Simulation summary

[HSE06 on r2SCAN geometries] amorphous In-Ga-Zn oxide (In:Ga:Zn = 5:1:6), O atom (bonded to 2 In and 2 Zn; 3.36 Å from the defect) at an O vacancy (charge +2; the missing O was bonded to 1 In and 3 Zn; nearest metals Zn at 1.8 Å, Zn at 2.4 Å, Zn at 2.5 Å, Zn at 2.9 Å and In at 3.2 Å) (remark: such values missed their lab check; a learned potential made the glass): quadrupole coupling C_Q of ¹⁷O = 2.02 MHz